{"compound": "melt-quenched amorphous InGaZnO4 (quench rate 3 K/ps)", "system": "O atom (bonded to 1 Ga and 2 Zn at 1.87 to 1.95 Å), defect-free, melt-quenched sample 8", "method": "HSE06 on r²SCAN geometries", "remark": "such values missed their lab check; a learned potential made the glass", "C_Q(¹⁷O) [MHz]": -3.89}